Ti-Cu-Au compound Ti4CuAu3 (P4mm, tetragonal) | DFT (r2SCAN) | mean Bader atomic volume of titanium: 12.6 Å^3 | mean Bader atomic volume of copper: 15.3 Å^3 | mean Bader atomic volume of gold: 21.3 Å^3
Zr-Nb-Zn compound ZrNb3Zn8 (P3m1, trigonal) | DFT (r2SCAN) | bulk modulus B0: 141 GPa
Sc6Mn2Ga (Immm) | DFT (r2SCAN) | Ga 4p orbital occupancy per atom: 3.0 | gallium 4p band centre (filled states only, Fermi level at zero): -1.96 eV
Sr7SnB6O18 (R-3, rhombohedral) | DFT (r2SCAN) | Pugh's ratio B/G: 1.72 | longitudinal elastic wave velocity (vl): 5.30 km s⁻¹ | transverse wave speed cT: 3.03 km s⁻¹ | average sound velocity: 3.37 km s⁻¹ | Debye temperature: 427 K | minimum phonon thermal conductivity: 1.1 W m⁻¹ K⁻¹
Ca2Ru3O8 (C2/m) | r2SCAN shifted to the HSE06 gap | n(589 nm) for E ⊥ bc: 2.25 | nb(589 nm): 3.50 | refractive index along the c axis at 589 nm: 5.95
Y-Pt-Zn compound Y2PtZn (P2_1/m, monoclinic) | DFT (r2SCAN) | unscreened Drude ħω_p: 3.18 eV | lowest unscreened intraband plasma energy over electric-field directions: 2.70 eV | energy of the lowest-lying plasmon: 12.88 eV | plasmonic figure of merit −ε′/ε″ at 633 nm: 0.61 | percentage of solar radiation absorbed by an opaque slab: 38 % | light transmittance τv of a 10 nm layer: 38 %
Mg-Ni-Cu-Sn compound MgNiCuSn (F-43m, cubic) | DFT (r2SCAN) | density of states at the Fermi level with spin-orbit coupling: 0.28 per eV per atom
cesium indium bromide CsIn3Br8 (P-3m1, trigonal) | r2SCAN + spin-orbit coupling | hole-band spin splitting: 0.00 meV | α (VB spin splitting): 0.00 eV Å | conduction-electron spin splitting: 0.00 meV | conduction band spin splitting parameter αc: 0.00 eV Å
TmSbO4 (P21/c) | DFT (r2SCAN) | Sb–O nearest-neighbor distance: 1.94 Å | Tm–O nearest-neighbor distance: 2.17 Å
barium zinc oxide Ba3ZnO4 (R-3c, rhombohedral) | DFT (r2SCAN) | electron mass m* in the basal (ab) plane: 0.88 m0 | effective mass of electrons along the crystallographic c axis: 1.3 m0
C12H8Cl2O9Pb2S2 (P-1, triclinic) | r2SCAN+rVV10 | in-plane electron mass: 7.2 m0 | electron density-of-states effective mass: 5.7 m0 | Nc at room temperature: 3.4e+20 per cm³ | CB1–CB2 separation: 0.00 eV | hole effective mass mh*: 4.2 m0 | hole effective mass parallel to the layers: 7.2 m0
MnNiRh4Ga2 (P4/mmm) | DFT (r2SCAN) (remark: metallic, and in good metals electrons carry most of the heat) | Pugh's ratio B/G: 2.09 | longitudinal elastic wave velocity (vl): 5.78 km s⁻¹ | transverse wave speed cT: 3.12 km s⁻¹ | average sound velocity: 3.49 km s⁻¹ | Debye temperature: 438 K | minimum phonon thermal conductivity: 1.2 W m⁻¹ K⁻¹